We ran LAK on MgZnSe2 (Cm) (-1.6% biaxial strain in the (100) plane) and found that its hole mass (harmonic mean over directions) is 0.508 m_e.

When InBNP (P3m1) is calculated with GGA-PBEsol (remark: doubtful), the shear modulus (Hill average) is 75.58 GPa, the Young's modulus (Hill average) is 191.3 GPa, the elastic constant C11 is 247.5 GPa, the elastic constant C12 is 74.56 GPa, the elastic constant C13 is 55.61 GPa and the elastic constant C33 is 373.1 GPa.

Experimentally, unstrained Mg2SiO4 (forsterite, Pnma) has a band gap of 8.7 eV (300 K, normal-incidence specular reflectance). We ran HSE06+D3(BJ) on Mg$_2$SiO$_4$ (P$\bar{3}$m1) ((10$\bar{1}$0)-plane biaxial strain: -1.5%) and found that its computed smallest direct gap is 6.738 eV.

When K5AgS3 (P-62m) is calculated with PW91, the mean electron mass is 0.32 m_e.